Calculated properties

Compound  Symmetry  System  Method  Largest shift of a host atom [Å]
LaPt5  P6/mmm  neutral Pt interstitial, 36-atom cell  r2SCAN  0.461
Pt-Tl compound PtTl$_{2}$  I4/mcm, no. 140  Tl$_{i}^{0}$ center, 24-atom cell  r2SCAN  2.875
lutetium nickel borocarbide  I4/mmm, no. 139  C$_{i}^{0}$ center, 30-atom cell  LDA  0.114
HfWO5  Pmma  neutral O interstitial, 28-atom cell  PBE  0.372
rhombohedral elemental antimony  -  H$_{i}^{0}$ center, 32-atom cell  PBEsol  0.225
Mg3ZnSiGeO8  P3m1  neutral O vacancy (site 3 of 4), 28-atom cell  r2SCAN  0.140
lead cadmium telluride (Pb$_{3}$CdTe$_{4}$)  R-3m, no. 166  Te$_{i}^{0}$ center, 32-atom cell  PBEsol  1.409
disilicon dinitride oxide  Cmc2$_{1}$, no. 36  Li$_{i}^{0}$ center, 30-atom cell  PBEsol  0.262
Si$_{3}$CGe$_{2}$  P3m1, no. 156  C$_{Si}^{0}$ center (next to 1 C), 24-atom cell  PBEsol  0.341
hcp copper  P6$_{3}$/mmc, no. 194  Cu$_{i}^{0}$ center, 36-atom cell  PBE  1.230
Si$_{3}$C$_{2}$Ge  P2$_{1}$, no. 4  Li$_{i}^{0}$ center, 24-atom cell  r2SCAN  0.107
tantalum niobium molybdenum phosphide (TaNbMoP$_{3}$)  P3m1, no. 156  O$_{i}^{0}$ center, under +1% of biaxial strain in the (0001) plane, 24-atom cell  PBEsol  0.656
GeSi2  P-3m1  neutral Si interstitial, 24-atom cell  PBEsol  2.404
SnGeTe$_{2}$  Pm, no. 6  Te$_{i}^{0}$ center, 24-atom cell  PBEsol  2.043
Al$_{2}$PAs  R3m, no. 160  P$_{i}^{0}$ center, under +1.2% of biaxial strain in the (0001) plane ({111} on the underlying cubic axes), 28-atom cell  PBE  1.076
Cd$_{2}$SSe  R-3m, no. 166  H$_{i}^{0}$ center, 28-atom cell  r2SCAN  0.328
lanthanum copper germanide (LaCu$_{2}$Ge$_{2}$)  I4/mmm, no. 139  H$_{i}^{0}$ center, 25-atom cell  r2SCAN  0.136
InGaAlSb3  Imm2  neutral In interstitial, 30-atom cell  PBEsol  3.022
carbon  C2/m, no. 12  H$_{i}^{0}$ center, 36-atom cell  rev-vdW-DF2  0.081
InAlO3  R32  neutral H interstitial, 40-atom cell  LDA  0.229
scandium aluminum nitride (Sc$_{2}$AlN$_{3}$)  C2/m, no. 12  H$_{i}^{0}$ center, 36-atom cell  LDA  0.265
Zn$_{2}$MgS$_{2}$Se  P3m1, no. 156  Se$_{i}^{0}$ center, 24-atom cell  PBEsol  0.936
GaAlN2  P3m1  neutral H interstitial, 36-atom cell  PBEsol  0.481
calcium silver phosphide (CaAgP)  P-62m, no. 189  Ca$_{i}^{0}$ center, 27-atom cell  PBE  1.410
MnB2  P6/mmm  neutral B interstitial, 24-atom cell  PBEsol  0.397
ZnHgSeTe  R3m, no. 160  Te$_{i}^{0}$ center, 28-atom cell  PBEsol  2.376
tantalum niobium vanadium oxide (TaNbV$_{2}$O$_{10}$)  Pm, no. 6  Vac$_{V}^{0}$ center (8-fold site), 28-atom cell  PBE  1.057
tin platinum telluride (SnPtTe$_{4}$)  P2/m, no. 10  C$_{i}^{0}$ center, 24-atom cell  PBEsol  1.118
hafnium titanium carbide (HfTiC$_{2}$)  R-3m, no. 166  H$_{i}^{0}$ center, 28-atom cell  r2SCAN  0.105
hafnium zirconium nitride (HfZr$_{3}$N$_{4}$)  Pm-3m, no. 221  H$_{i}^{0}$ center, 32-atom cell  PBEsol  0.132
europium hexaboride  Pm-3m, no. 221  B$_{i}^{0}$ center, 28-atom cell  PBEsol  0.775
face-centered cubic aluminium  -  N$_{i}^{0}$ center, 27-atom cell  PBE  0.125